{"formula": "gaseous MgCp(SMe)", "case": "name: (cyclopentadienyl)(methanethiolato)magnesium", "xc": "G0W0@ωB97X-D3(BJ)//ωB97X-D3(BJ)", "IE of occupied level 1, numbered from the top with degenerate levels merged [eV]": 8.4}
{"formula": "m-zirconium dioxide", "case": "fluorine–yttrium complex (F_O–Y_Zr), charge +1, spin 1/2, on the O site with 3 Zr at a mean 2.09 Å, about C1 symmetry, nucleus: O with 3 Zr at 2.05 to 2.18 Å, 2.82 Å from the atom with the most spin", "xc": "HSE06", "principal component of A(¹⁷O) with the smallest absolute value [MHz]": -0.03, "¹⁷O A-tensor eigenvalue of intermediate magnitude [MHz]": 0.29, "largest-magnitude principal value of the ¹⁷O hyperfine tensor [MHz]": -22.5, "core-polarization contribution to the ¹⁷O isotropic hyperfine coupling constant [MHz]": 6.31}
{"formula": "amorphous InGaZnO4 with 6.9 OH per nm²", "case": "band of the Hf-Cl stretch of Cl bonded to Hf (the lower in wavenumber of 2 such; one mode per cell) at the reacting site before the step O-H* + O-HfCl3* → (O)2HfCl2* + HCl (earlier: HfCl4 binds at O-H and loses Cl as HCl), 1.2 nm² cell", "xc": "PBEsol", "remark": "not checked against measurements; one small patch, and a learned potential made the glass; less sure, as it couples to atoms that were held", "IR intensity per cell with the field normal to the surface [km/mol]": 2.7}
{"formula": "clean p(2×2)-reconstructed Si0.5Ge0.5(100) surface with asymmetric dimers", "case": "Si atom (bonded to 3 H and N; one of 3 alike) of intact adsorbed trisilylamine, surface concentration Γ = 0.82 nm⁻²", "xc": "r2SCAN+rVV10", "remark": "one random arrangement of the alloy; at best metastable, as a reacted form is lower", "min. Si-H bond distance [Å]": 1.47, "maximum Si–H bond length [Å]": 1.48, "Si-N bond distance [Å]": 1.82, "height relative to the topmost heavy atom of the surface before adsorption [Å]": 2.4}
{"formula": "amorphous In-Ga-Zn oxide (In:Ga:Zn = 1:3:2)", "case": "In atom (bonded to 6 O at 2.11 to 2.39 Å), defect-free, quenched sample 8", "xc": "r2SCAN with semicore states", "remark": "such values missed their lab check, which had only other elements; a learned potential made the glass; the sign means little, as η is near 1", "quadrupole coupling constant C_Q of ¹¹⁵In [MHz]": 284}
{"formula": "InGaZnO4 (R3m) with Mn on 11.1% of the In sites (1.4×10²¹ cm⁻³)", "case": "crystal with Ga and Zn in separate layers, periodic array of neutral dopants, at the undoped r2SCAN lattice, no spin-orbit coupling", "xc": "TASK on r2SCAN geometries", "remark": "not checked against measurements; one dopant per cell can't show mixed charge states", "number of delocalized host-band carriers per dopant atom": 0.00}
{"formula": "hydroxylated α-cristobalite SiO2(101) (single silanols, 4.9 OH/nm²)", "case": "band of the antisymmetric deformation of CH3 bonded to Si (6 modes per cell) at the reacting site after the step O-H* + SiMe3(NMe2) → O-SiMe3* + HNMe2, computational cell 1.6 nm² in area", "xc": "PBEsol", "remark": "such values missed their lab check in r2SCAN+rVV10; the product may have lower forms", "intensity-weighted band center in the harmonic approximation [cm-1]": 1390}
{"formula": "wurtzite gallium(III) nitride", "sg": "P63mc", "case": "arsenic–beryllium complex (As_N–Be_Ga), energetically preferred configuration in each charge state", "xc": "HSE06", "remark": "not checked against measurements", "lowest principal elastic dipole moment at charge 0 (positive sign: defect expands the lattice) [eV]": 9.1, "intermediate eigenvalue of the elastic dipole tensor in charge state 0 (positive for lattice expansion) [eV]": 10.7, "P1 in the 0 charge state (elastic dipole principal values ordered P1 ≥ P2 ≥ P3, positive for dilatation of the crystal) [eV]": 12.1}
{"formula": "polar orthorhombic HfO2 with Sn substituting for 6.25% of the cations", "case": "(001) epitaxial film, biaxial strain of 0%, alloy modelled by one Hf30Sn2O64 SQS, spatially uniform switching via a tetragonal structure", "xc": "r2SCAN+rVV10", "remark": "not checked against measurements", "transition-state energy for polarization switching, relative to the initial polar state [meV per formula unit]": 84.2, "E_reversed − E_initial (dopants fixed in place) [meV per formula unit]": 0.6, "Ps along c (ΔP/2) [μC/cm2]": 52.6}
{"formula": "Ge(111) surface with each topmost Ge atom bonded to one H atom", "case": "etch step (*Ge)SiI3 + HF(g) → *GeH + SiI3F(g) (HF breaking the last Si-Ge back bond), simulation box with 1.25 nm² in-plane area", "xc": "r2SCAN+rVV10", "remark": "not checked against measurements", "pre-reaction adsorption energy (negative = favorable) [eV]": -0.25, "reaction energy from separated reactants to separated products [eV]": -0.67, "ΔE (separated reactants → adsorbed products) [eV]": -0.99, "desorption energy E_des of the volatile product [eV]": 0.32}
{"formula": "(100) surface of β-ZrF4", "case": "ligand transfer F* + TiCl4 → Cl* + TiFCl3, which hands Cl to a top Zr atom (originally bonded to 6 F; already with 2 Cl in place of as many F), periodic surface cell, 1.54 nm² in area", "xc": "HSE06-D3(BJ)//r2SCAN+rVV10", "remark": "not checked against measurements; other bonds change too", "reaction energy from the separated reactants to the separated products [eV]": 0.15, "ΔE_rxn (separated reactants → adsorbed products, before desorption) [eV]": -0.91, "ΔE_des of the gaseous product [eV]": 1.06}
{"formula": "Ca_i in amorphous Ta3N5", "case": "charge state +2, averaged over cells", "xc": "r2SCAN", "remark": "a learned potential made the glass", "Bader charge of calcium (Ca) at the saddle point of the diffusion hop [e]": 1.46, "net spin moment at the transition state of migration [μ_B]": 0.0, "nearest-neighbor distance of Ca at the transition state of migration [Å]": 2.17, "E_strain of the glass (transition state of migration) [eV]": 4.14}